At the GGA-PBE level, monoclinic AlGa$_{2}$O$_{12}$P$_{3}$ (C2, monoclinic) (+3% uniaxial strain along [010], other dimensions held) shows an avg. NN distance r$_{NN}$ of 1.589 Å, a minimum distance from P to its nearest neighbors of 1.538 Å and a maximum first-shell bond length around phosphorus of 1.549 Å.